* hexagonal niobium diselenide in No. 194, nanosheet, 1 layer thick: DFT (PBE) D(E) averaged from about 0.2 eV below to about 0.2 eV above EF 0.692 states/eV per atom
* orthorhombic W₂MoSi₆ in No. 69: r2SCAN meta-GGA D(E) averaged from about 0.2 eV below to about 0.2 eV above EF 0.067 states/eV per atom
* (101̄0) alpha-nickel monosulfide surface in No. 194, 6.0 Å thick film: DFT (PBE) D(E) averaged from about 0.2 eV below to about 0.2 eV above EF 0.647 states/eV per atom
* (100) tetragonal PtNi₂ surface in No. 139, 5.3 Å thick film: DFT-LDA D(E) averaged from about 0.2 eV below to about 0.2 eV above EF 2.034 states/eV per atom, spin polarisation near the Fermi level -66.30 %, largest single-site spin moment (m_max) 0.751 Bohr magnetons
* TiSi in Cmmm, (100) surface, 5.4 Å film: DFT (PBEsol) D(E) averaged from about 0.2 eV below to about 0.2 eV above EF 0.891 states/eV per atom
* Ag3As in P63/mmc, (0001) surface, 4.8 Å film: RPBE D(E) averaged from about 0.2 eV below to about 0.2 eV above EF 0.322 states/eV per atom
* tetragonal HfZrTi₂N₄ in No. 139: DFT (PBEsol) D(E) averaged from about 0.2 eV below to about 0.2 eV above EF 0.396 states/eV per atom
* tetragonal HfZr₂N₃ in No. 139: DFT (PBEsol) D(E) averaged from about 0.2 eV below to about 0.2 eV above EF 0.315 states/eV per atom